* amorphous InGaZnO_x (In/Ga/Zn molar ratio 1/3/2), Zn atom (bonded to 4 O; 3.39 Å from the defect) at an O vacancy holding one H (charge -1; as H on metal; the missing O was bonded to 2 In and 1 Ga; nearest metals In at 1.4 Å, In at 1.8 Å, Ga at 2.3 Å, Zn at 3.4 Å and Zn at 3.4 Å): r²SCAN (remark: such values missed their lab check; a learned potential made the glass; metals trap two of the electrons, and in HSE06 such forms are almost never as stable as charge +1) zinc-67 quadrupolar coupling C_Q 31.6 MHz, asymmetry ηQ of the quadrupole coupling tensor 0.53
* low-density amorphous structure of InGaZnO₄ at 4.75 grams per cubic centimetre, Zn atom (bonded to 3 O; 3.23 Å from the defect) at an O vacancy (charge +2; the missing O was bonded to 1 In, 1 Ga and 1 Zn; nearest metals Zn at 2.0 Å, In at 2.3 Å, Ga at 2.9 Å, Zn at 3.2 Å and Ga at 3.3 Å): r²SCAN (remark: such values missed their lab check; a learned potential made the glass) zinc-67 quadrupolar coupling C_Q 50.6 MHz, asymmetry ηQ of the quadrupole coupling tensor 0.44
* amorphous In-Zn-O with In:Zn = 2:1, Zn atom (bonded to 4 O; 3.98 Å from the defect) at an O vacancy (charge +2; the missing O was bonded to 3 In and 1 Zn; nearest metals In at 2.1 Å, In at 2.2 Å, Zn at 2.3 Å, In at 2.7 Å and Zn at 3.2 Å): LAK on r2SCAN geometries (remark: such values missed their lab check; a learned potential made the glass; includes a lasting rearrangement of the glass) zinc-67 quadrupolar coupling C_Q 32.4 MHz
* amorphous In-Zn-O with In:Zn = 1:5, Zn atom (bonded to 4 O; 3.57 Å from the defect) at an O vacancy (charge 0; the missing O was bonded to 1 In and 3 Zn; nearest metals Zn at 1.6 Å, Zn at 1.7 Å, In at 2.2 Å, Zn at 2.6 Å and Zn at 3.1 Å): HSE06 on r2SCAN geometries (remark: such values missed their lab check; a learned potential made the glass; the sign means little, as η is near 1) zinc-67 quadrupolar coupling C_Q -16.4 MHz
* amorphous InGaZnO_x (In/Ga/Zn molar ratio 2/1/3), Zn atom (bonded to 4 O and 1 H; to 5 O without the defect; 1.80 Å from the defect) at an O vacancy holding one H (charge -1; as H on metal; the missing O was bonded to 1 In and 2 Zn; nearest metals Zn at 1.9 Å, Zn at 2.2 Å, In at 2.4 Å, In at 2.8 Å and Zn at 3.1 Å): LAK on r2SCAN geometries (remark: such values missed their lab check; a learned potential made the glass; it may ionize in a larger cell; metals trap two of the electrons, and in HSE06 such forms are almost never as stable as charge +1) zinc-67 quadrupolar coupling C_Q -21.9 MHz
* amorphous Ga-Zn-O with Ga:Zn = 1:5, Zn atom (bonded to 4 O; 3.78 Å from the defect) at interstitial H (charge -1; as a hydroxyl; nearest metals Zn at 2.5 Å, Zn at 2.6 Å, Zn at 2.7 Å, Zn at 3.0 Å and Zn at 3.0 Å): LAK on r2SCAN geometries (remark: such values missed their lab check; a learned potential made the glass; it may ionize in a larger cell; metals trap two of the electrons, and in HSE06 such forms are almost never as stable as charge +1) zinc-67 quadrupolar coupling C_Q -18.6 MHz
* amorphous Ga-Zn-O with Ga:Zn = 1:1, Zn atom (bonded to 4 O at 1.93 to 2.06 Å), defect-free quenched configuration #1: r²SCAN (remark: such values missed their lab check; a learned potential made the glass) zinc-67 quadrupolar coupling C_Q -15.4 MHz, asymmetry ηQ of the quadrupole coupling tensor 0.34
* amorphous InGaZnO_x (In/Ga/Zn molar ratio 1/3/6), Zn atom (bonded to 5 O at 1.91 to 2.27 Å), defect-free quenched configuration #1: r²SCAN (remark: such values missed their lab check; a learned potential made the glass) zinc-67 quadrupolar coupling C_Q 22.8 MHz, asymmetry ηQ of the quadrupole coupling tensor 0.85
* amorphous InGaZnO_x (In/Ga/Zn molar ratio 3/2/1), Zn atom (bonded to 4 O and 1 H; to 5 O without the defect; 1.93 Å from the defect) at an O vacancy holding one H (charge +1; as H on metal; the missing O was bonded to 2 In and 1 Zn; nearest metals In at 1.9 Å, Zn at 2.3 Å, In at 2.6 Å, Ga at 2.9 Å and Ga at 3.3 Å): r²SCAN (remark: such values missed their lab check; a learned potential made the glass; includes a lasting rearrangement of the glass) zinc-67 quadrupolar coupling C_Q 23.5 MHz, asymmetry ηQ of the quadrupole coupling tensor 0.70
* amorphous In-Zn-O with In:Zn = 1:1, Zn atom (bonded to 4 O; 3.48 Å from the defect) at an O vacancy holding one H (charge -1; as H on metal; the missing O was bonded to 2 In and 1 Zn; nearest metals In at 1.6 Å, In at 1.8 Å, Zn at 2.3 Å, In at 3.2 Å and In at 3.3 Å): LAK on r2SCAN geometries (remark: such values missed their lab check; a learned potential made the glass; the structure isn't a minimum in HSE06; it may ionize in a larger cell; metals trap two of the electrons, and in HSE06 such forms are almost never as stable as charge +1) zinc-67 quadrupolar coupling C_Q -23.2 MHz
* amorphous InGaZnO_x (In/Ga/Zn molar ratio 1/1/2), Zn atom (bonded to 4 O at 1.83 to 2.08 Å), defect-free quenched configuration #4: LAK on r2SCAN geometries (remark: such values missed their lab check; a learned potential made the glass) zinc-67 quadrupolar coupling C_Q -30.4 MHz
* amorphous In-Zn-O with In:Zn = 1:3, Zn atom (bonded to 4 O; 3.51 Å from the defect) at an O vacancy (charge +2; the missing O was bonded to 2 In and 2 Zn; nearest metals In at 2.2 Å, Zn at 2.5 Å, Zn at 2.5 Å, In at 2.7 Å and In at 3.2 Å): r²SCAN (remark: such values missed their lab check; a learned potential made the glass) zinc-67 quadrupolar coupling C_Q 20.5 MHz, asymmetry ηQ of the quadrupole coupling tensor 0.86
* amorphous InGaZnO_x (In/Ga/Zn molar ratio 1/4/1), Zn atom (bonded to 4 O at 1.87 to 2.07 Å), defect-free quenched configuration #1: HSE06 on r2SCAN geometries (remark: such values missed their lab check; a learned potential made the glass) zinc-67 quadrupolar coupling C_Q 26.7 MHz
* amorphous InGaZnO_x (In/Ga/Zn molar ratio 3/1/2), Zn atom (bonded to 4 O at 1.90 to 2.03 Å), defect-free quenched configuration #1: r2SCAN with semicore states (remark: such values missed their lab check; a learned potential made the glass) zinc-67 quadrupolar coupling C_Q 36.5 MHz
* amorphous InGaZnO_x (In/Ga/Zn molar ratio 2/1/1), Zn atom (bonded to 4 O at 1.90 to 2.00 Å), defect-free quenched configuration #1: HSE06 on r2SCAN geometries (remark: such values missed their lab check; a learned potential made the glass) zinc-67 quadrupolar coupling C_Q 13.9 MHz
* amorphous Ga-Zn oxide (Ga:Zn = 1:2), Zn atom (bonded to 4 O; to 5 O without the defect; 2.23 Å from the defect) at an O vacancy (charge 0; the missing O was bonded to 1 Ga and 2 Zn; nearest metals Zn at 1.4 Å, Ga at 1.5 Å, Zn at 2.2 Å, Ga at 3.2 Å and Ga at 3.5 Å): r²SCAN (remark: such values missed their lab check; a learned potential made the glass) zinc-67 quadrupolar coupling C_Q 47.2 MHz, asymmetry ηQ of the quadrupole coupling tensor 0.41